DFT results

[r2SCAN+rVV10] β-ZrF4 (-111) facet, top Zr atom (originally bonded to 6 F) carrying 1 Cl (the surface has 1 F fewer), 1.80 nm² cell: Zr Bader charge = 2.80 e, distance the Zr atom is displaced outwards = 0.01 Å, smallest bond length linking the zirconium atom to the surface = 1.98 Å, number of bonds anchoring the zirconium atom to the surface that remain = 5